Computed values

r2SCAN meta-GGA run on Ta3Mo in Immm, (011) surface finished: surface energy = 2.99 J/m^2
r2SCAN meta-GGA run on ZrMoO5 in C2/c, monoclinic, (130) slab finished: surface energy = 0.57 J/m^2
r2SCAN meta-GGA run on Zr5Si3N in P63/mcm, hexagonal, (10-12) slab finished: surface energy = 2.05 J/m^2
r2SCAN meta-GGA run on RhCd2Pb in Fm-3m, cubic, (100) slab (remark: perhaps lowered by a distortion) finished: surface energy = 0.17 J/m^2
r2SCAN meta-GGA run on Cu3AsTe4 in I-42m, tetragonal, (213) slab finished: surface energy = 0.34 J/m^2
r2SCAN+rVV10 run on TiW7 in P4/mmm, tetragonal, (001) slab finished: surface energy = 4.38 J/m^2
r2SCAN meta-GGA run on Li2In5 in C2/m, monoclinic, (201) slab finished: surface energy = 0.48 J/m^2
r2SCAN+rVV10 run on AgCuInGaTe4 in I-4, tetragonal, (100) slab finished: surface energy = 0.71 J/m^2
DFT (PBEsol) run on Co4Be3B in P4/mmm, tetragonal, (101) slab finished: surface energy = 3.12 J/m^2
r2SCAN meta-GGA run on LaB2C2 in P4/mbm, (102) surface finished: surface energy = 1.73 J/m^2
r2SCAN meta-GGA run on TaCoP in Pnma, orthorhombic, (013) slab finished: surface energy = 2.22 J/m^2
r2SCAN+rVV10 run on TlCu2Te2 in I4/mmm, tetragonal, (001) slab finished: surface energy = 0.36 J/m^2
r2SCAN meta-GGA run on Ca2AgTaO6 in P21/m, monoclinic, (10-1) slab finished: surface energy = 1.06 J/m^2
r2SCAN meta-GGA run on ZrTi2O in Cc, monoclinic, (11-1) slab finished: surface energy = 2.09 J/m^2
r2SCAN meta-GGA run on TiPtZn2 in F-43m, cubic, (111) slab finished: surface energy = 1.68 J/m^2
r2SCAN+rVV10 run on yttrium diselenide in Immm, orthorhombic, (011) slab finished: surface energy = 0.45 J/m^2
r2SCAN meta-GGA run on Ba3O2Cl in C2/m, (40-1) surface finished: surface energy = 0.24 J/m^2
r2SCAN meta-GGA run on Fe6Ge2B in P-62m, hexagonal, (11-21) slab finished: surface energy = 1.73 J/m^2
r2SCAN meta-GGA run on Zn2SnGeN4 in Pc, monoclinic, (110) slab (remark: may be polar) finished: surface energy = 1.71 J/m^2
r2SCAN meta-GGA run on TaZnAl in Cmcm, orthorhombic, (010) slab finished: surface energy = 2.18 J/m^2
r2SCAN meta-GGA run on ScAgAl2 in Pnma, orthorhombic, (001) slab finished: surface energy = 1.46 J/m^2
r2SCAN meta-GGA run on Fe2NiB in I-4, tetragonal, (141) slab finished: surface energy = 2.62 J/m^2
r2SCAN+rVV10 run on ordered Ga0.75Al0.25Sb in P-43m, cubic, (110) slab finished: surface energy = 0.71 J/m^2
r2SCAN+rVV10 run on MgSn2Sb2 in Cmc21, (010) surface finished: surface energy = 0.35 J/m^2
r2SCAN meta-GGA run on Ba2NbO4 in I4/mmm, tetragonal, (001) slab finished: surface energy = 0.49 J/m^2
r2SCAN meta-GGA run on CoGa4Al in I4/mcm, (100) surface, no spin finished: surface energy = 1.06 J/m^2
r2SCAN+rVV10 run on HgTeSe2 in P21, monoclinic, (101) slab finished: surface energy = 0.35 J/m^2
r2SCAN meta-GGA run on ZrTa3C4 in I4/mmm, tetragonal, (100) slab finished: surface energy = 1.70 J/m^2
r2SCAN+rVV10 run on YBiTe in P4/nmm, (001) surface finished: surface energy = 0.59 J/m^2
r2SCAN+rVV10 run on CuPt-ordered GaAs0.5P0.5, (11-26) slab finished: surface energy = 1.11 J/m^2
r2SCAN meta-GGA run on Sm2Ir2Cu in Immm, orthorhombic, (101) slab finished: surface energy = 1.42 J/m^2
DFT (PBEsol) run on La4Al3O10 in I4/mmm, tetragonal, (001) slab finished: surface energy = 0.99 J/m^2